| crystal | system | theory | remark | common logarithm of the rate constant of the back reaction in s⁻¹ per site, at 300 °C and unit coverages |
|---|---|---|---|---|
| step HCOOH* → CHOH* + O* on DMBD-precovered Ru(0001) (1.3 DMBD/nm²) | 1.59 nm² cell, dmbd: 2,3-dimethylbutadiene | harmonic transition-state theory on r2SCAN+rVV10//rev-vdW-DF2 | the same calculation in rev-vdW-DF2 missed its lab check on clean surfaces' barriers; an adsorbed state may be short-lived | 0.9 |